Simulation summary

crystal & case & method & remark & result \\
\hline
180-degree domain wall lying in (100) in ferroelectric Pca21 ZrO$_2$ & with the tetragonal pattern reversed and the polar layers in register & HSE06 on r²SCAN+rVV10 geometries & not checked against measurements & wall energy 288.8 mJ/m²; wall-migration energy barrier for a single step of the entire wall, with O moving across the cation plane 27.1 mJ/m² \\
head-to-tail 90° domain boundary parallel to (101) in orthorhombic Hf$_{0.5}$Zr$_{0.5}$O$_2$ (space group Pca21) & a twin that exchanges a and c, by the operation (c,b,a), cations ordered in planes that alternate along b & r²SCAN+rVV10 & not checked against measurements & wall energy 369.6 mJ/m²; barrier to translate the whole wall by one step with each O remaining in its original cation tetrahedron 148.9 mJ/m²; threshold electric field for barrierless motion of the entire domain wall at 0 K (O stays in its cation tetrahedron) 13 MV/cm; change in polarization across the wall, with oxygen staying in its cation tetrahedron 75.0 μC cm⁻²; interfacial expansion normal to the DW -2 pm \\
180-degree domain wall lying in (010) in ferroelectric Pca21 HfO$_2$ & -3% biaxial strain across the polar axis, wall with polar layers in register and the tetragonal pattern reversed (locally Pbca) & HSE06 on r²SCAN+rVV10 geometries & not checked against measurements & wall energy -80.2 mJ/m²; barrier to translate the whole wall by one step with each O remaining in its original cation tetrahedron 427.0 mJ/m² \\
180° domain boundary on (10$\bar{1}$0) in wurtzite ZnO & IDB*, zigzag orientation, biaxial strain ε = -1% in the plane normal to [0001] & HSE06 on r²SCAN+rVV10 geometries & not checked against measurements & wall energy 152.2 mJ/m²; domain-wall sideways-motion barrier per unit area (entire wall advancing one step) 262.6 mJ/m² \\
180° domain boundary on (11$\bar{2}$0) in wurtzite GaN & armchair domain wall between opposite polarities, +3% biaxial strain transverse to the polar axis & DFT (r2SCAN) & not checked against measurements & wall energy 310.4 mJ/m²; domain-wall sideways-motion barrier per unit area (entire wall advancing one step) 257.4 mJ/m²; polarization change across the domain wall 246.3 μC cm⁻² \\